Computed values

Crystal & Symmetry & Functional & Remark & Enthalpy of mixing ΔH$_{mix}$ from the Fm$\bar{3}$m end members Ag$_2$B and Ag$_2$C [meV/atom] \\
\hline
Ag8BC3 & Pm-3m & DFT-r2SCAN & doubtful: the cell and its end members may not have kept one structure & -1.300 \\